Formula; Case; Theory; Remark; Segregation energy from the film's middle (negative if favorable) [eV per Al]
a free-standing (-111) film of 6 cation layers cut from monoclinic (P21/c) HfO2; 2×1 cell, bare, doped with 2 Al for Hf and 1 O vacancy per 87 Å² cell, dopants in the second cation layer; LDA on r2SCAN+rVV10 geometries; the same calculation in r2SCAN+rVV10 missed its lab check; -0.256
freestanding ZrO2 membrane with (101) faces and 6 cation layers, derived from the tetragonal P42/nmc polymorph; indexed on a 3.6 × 3.6 × 5.2 Å cell, bare, doped with 1 Al for Zr and 1 interstitial H per 45 Å² cell, dopants in the outermost cation layer; one-shot HSE06 on r2SCAN+rVV10 orbitals and geometries; "the same calculation in r2SCAN+rVV10 missed its lab check; the doped film is only metastable with the dopants in the middle"; -1.677